{"formula": "purpurite (manganese(III) phosphate)", "case": "(010) surface, outermost layer O, subsurface MnPO₂", "xc": "r2SCAN+U", "magnetic moment within the atomic spheres of the uppermost Mn atoms [μ_B]": 3.29}
{"formula": "PuTcB4", "sg": "Pbam", "case": "(100) surface, ending in B (out of PuTcB2) over B, PuTcB (out of PuTcB2) and B", "xc": "r2SCAN meta-GGA", "magnetic moment within the atomic spheres of the uppermost Pu atoms [μ_B]": 4.47}
{"formula": "Gd2Au2Sn", "sg": "P4/mbm", "case": "(100) surface, ending in half a plane of Sn over Au", "xc": "r2SCAN meta-GGA", "magnetic moment within the atomic spheres of the uppermost Gd atoms [μ_B]": 7.12}
{"formula": "Y₂CoMnO₆", "sg": "P2₁/c", "case": "(101̄) surface, outermost layer O, subsurface O and O", "xc": "r2SCAN+U", "magnetic moment within the atomic spheres of the uppermost Mn atoms [μ_B]": 2.65, "magnetic moment within the atomic spheres of the uppermost Co atoms [μ_B]": 2.48}
{"formula": "CaTiF₅", "sg": "C2/c", "case": "(001) surface, outermost layer half a plane of CaF, subsurface F", "xc": "r2SCAN+U", "magnetic moment within the atomic spheres of the uppermost Ti atoms [μ_B]": 0.64}
{"formula": "CaMoO3", "sg": "Pnma", "case": "(100) surface, ending in 2 O over Ca", "xc": "r2SCAN meta-GGA", "magnetic moment within the atomic spheres of the uppermost Mo atoms [μ_B]": 0.71}
{"formula": "CaCu₂O₃", "sg": "Pmmn", "case": "(110) surface, outermost layer half a plane of O, subsurface Cu, O and Ca", "xc": "r2SCAN meta-GGA", "magnetic moment within the atomic spheres of the uppermost Cu atoms [μ_B]": 0.35}
{"formula": "Mn₃Sb₄(N₂H₄)₂(OH)₂S₈", "sg": "P1̄", "case": "(001) surface, outermost layer Sb, subsurface S, S, Sb and S", "xc": "r2SCAN+rVV10", "magnetic moment within the atomic spheres of the uppermost Mn atoms [μ_B]": 4.08}
{"formula": "KGdGeS₄", "sg": "P2₁", "case": "(001) surface, outermost layer K, subsurface S", "xc": "r2SCAN+rVV10", "magnetic moment within the atomic spheres of the uppermost Gd atoms [μ_B]": 6.98}
{"formula": "CoGeO3", "sg": "C2/c", "case": "(001) surface, ending in O over O, O and Ge", "xc": "r2SCAN+U", "magnetic moment within the atomic spheres of the uppermost Co atoms [μ_B]": 2.51}
{"formula": "AgV(SO₄)₂", "sg": "R3̄", "case": "(101̄1) surface, outermost layer half a plane of VO₂, subsurface O", "xc": "r2SCAN+U", "magnetic moment within the atomic spheres of the uppermost V atoms [μ_B]": 1.50}
{"formula": "MgMnGe", "sg": "P4/nmm", "case": "(101) surface, outermost layer Mg, subsurface Mn", "xc": "r2SCAN meta-GGA", "magnetic moment within the atomic spheres of the uppermost Mn atoms [μ_B]": 3.93}
{"formula": "EuUI₆", "sg": "C2/c", "case": "(010) surface, outermost layer 2 I, subsurface EuUI₄", "xc": "r2SCAN+rVV10", "magnetic moment within the atomic spheres of the uppermost Eu atoms [μ_B]": 6.82, "magnetic moment within the atomic spheres of the uppermost U atoms [μ_B]": 2.03}
{"formula": "SnMoO₄", "sg": "I4₁md", "case": "(110) surface, outermost layer half a plane of O, subsurface half a plane of O and SnMo", "xc": "r2SCAN meta-GGA", "magnetic moment within the atomic spheres of the uppermost Mo atoms [μ_B]": 0.01}
{"formula": "Sr₂Pb₂EuCu₃O₈", "sg": "P4/mmm", "case": "(001) surface, outermost layer half a plane of Cu, subsurface PbO", "xc": "r2SCAN meta-GGA", "magnetic moment within the atomic spheres of the uppermost Cu atoms [μ_B]": 0.00, "magnetic moment within the atomic spheres of the uppermost Eu atoms [μ_B]": 6.06}
{"formula": "CsCuUSe3", "sg": "Cmcm", "case": "(010) surface, ending in Cs over 2 Se", "xc": "r2SCAN+rVV10", "magnetic moment within the atomic spheres of the uppermost U atoms [μ_B]": 2.00}
{"formula": "Lu₂Cu₂O₅", "sg": "Pna2₁", "case": "(110) surface, outermost layer CuO, subsurface half a plane of Lu, O and Lu", "xc": "r2SCAN meta-GGA", "magnetic moment within the atomic spheres of the uppermost Cu atoms [μ_B]": 0.36}
{"formula": "VNiGe", "sg": "Pnma", "case": "(100) surface, outermost layer V, subsurface Ni", "xc": "r2SCAN meta-GGA", "magnetic moment within the atomic spheres of the uppermost V atoms [μ_B]": 1.77}
{"formula": "YCr2Si2", "sg": "I4/mmm", "case": "(001) surface, ending in half a plane of Y over Si", "xc": "r2SCAN meta-GGA", "magnetic moment within the atomic spheres of the uppermost Cr atoms [μ_B]": 2.92}
{"formula": "C14H28CoN2O12", "sg": "P-1", "case": "(100) surface, ending in H over C", "xc": "r2SCAN+U+rVV10", "magnetic moment within the atomic spheres of the uppermost Co atoms [μ_B]": 2.62}
{"formula": "Ca₃Cr₃(PO₄)₄", "sg": "P1̄", "case": "(100) surface, outermost layer Ca, subsurface O", "xc": "r2SCAN+U", "magnetic moment within the atomic spheres of the uppermost Cr atoms [μ_B]": 3.06}
{"formula": "TlFe₂Se₂", "sg": "Cmcm", "case": "(010) surface, outermost layer Tl, subsurface Se", "xc": "r2SCAN meta-GGA", "magnetic moment within the atomic spheres of the uppermost Fe atoms [μ_B]": 3.04}
{"formula": "UCr6P4", "sg": "P-6m2", "case": "(11-20) surface, ending in P over 2 Cr", "xc": "r2SCAN meta-GGA", "magnetic moment within the atomic spheres of the uppermost Cr atoms [μ_B]": 3.12, "magnetic moment within the atomic spheres of the uppermost U atoms [μ_B]": 2.27}
{"formula": "Fe₁₀Si", "sg": "C2/m", "case": "(112) surface, outermost layer Fe₁₀Si, subsurface Fe₁₀Si", "xc": "r2SCAN meta-GGA", "magnetic moment within the atomic spheres of the uppermost Fe atoms [μ_B]": 2.89}
{"formula": "FeSn(PO₄)₂", "sg": "P2₁/m", "case": "(001) surface, outermost layer O, subsurface P", "xc": "r2SCAN+U", "magnetic moment within the atomic spheres of the uppermost Fe atoms [μ_B]": 3.39}
{"formula": "Ag₂NiCr₂S₆", "sg": "C2/m", "case": "(111̄) surface, outermost layer S, subsurface AgCr", "xc": "r2SCAN meta-GGA", "magnetic moment within the atomic spheres of the uppermost Cr atoms [μ_B]": 1.89}
{"formula": "Y2NiMnO6", "sg": "P21/c", "case": "(010) surface, ending in O over O and Y", "xc": "r2SCAN+U", "magnetic moment within the atomic spheres of the uppermost Ni atoms [μ_B]": 1.62, "magnetic moment within the atomic spheres of the uppermost Mn atoms [μ_B]": 2.59}
{"formula": "monazite lanthanum chromate(V)", "case": "(011) surface, outermost layer O, subsurface O and LaCr", "xc": "r2SCAN+U", "magnetic moment within the atomic spheres of the uppermost Cr atoms [μ_B]": 0.75}
{"formula": "V₂P₅O₁₆", "sg": "P2/c", "case": "(010) surface, outermost layer 2 O, subsurface 2 O", "xc": "r2SCAN meta-GGA", "magnetic moment within the atomic spheres of the uppermost V atoms [μ_B]": 1.23}
{"formula": "dicobalt boride (Co₂B)", "sg": "I4/mcm", "case": "(211) surface, outermost layer B, subsurface Co", "xc": "r2SCAN meta-GGA", "magnetic moment within the atomic spheres of the uppermost Co atoms [μ_B]": 1.87}
{"formula": "CrRh₂Se₄", "sg": "C2/m", "case": "(201̄) surface, outermost layer Se, subsurface Rh, Se and Cr", "xc": "r2SCAN meta-GGA", "magnetic moment within the atomic spheres of the uppermost Cr atoms [μ_B]": 3.19}
{"formula": "BaNiS₂", "sg": "P4/nmm", "case": "(110) surface, outermost layer half a plane of S, subsurface BaNiS", "xc": "r2SCAN meta-GGA", "magnetic moment within the atomic spheres of the uppermost Ni atoms [μ_B]": 1.26}